With rVV10, we obtain for monoclinic Au2N2C2SO (Pm) (in the Ag2N2C2SO lattice) a lowest optical phonon at the zone centre (negative if imaginary) of 56.15 cm⁻¹.

Calculations on cubic BaF2 (Fm-3m) with PET-OMat-S (machine-learned potential) yield a lowest optical phonon at the zone centre (negative if imaginary) of 172.1 cm⁻¹, a mean lattice thermal conductivity at 300 K of 5.223 W/(m K) and a mean lattice thermal conductivity at 300 K with a single isotope of each element of 5.233 W/(m K). When it is measured, the thermal conductivity is 0.109 W/(cm K) (single crystal, 305 K).